First-principles data

[DFT (PBEsol)] Ir (fcc) sigma-3 (111)[1-10] symmetric tilt grain boundary containing Mo, one solute atom per 0.77 nm² (remark: the same calculation in r2SCAN missed its lab check): min E_seg vs. substitutional solute in bulk Ir (E_seg < 0: segregation favored) = -0.08 eV
[RPBE] Ru at the coincidence-site interface formed by joining Ir(111) to Ti(0001), one solute atom per 1.02 nm², matched at 16:13 surface cells, rotated by 13.9°, Ti strained by 2.7% and 2.7% (remark: not checked against measurements; an idealized interface, with no sites tried inside the Ti; the interface's composition is only metastable; a lower structure may exist): min E_seg vs. substitutional solute in bulk Ir (E_seg < 0: segregation favored) = 0.04 eV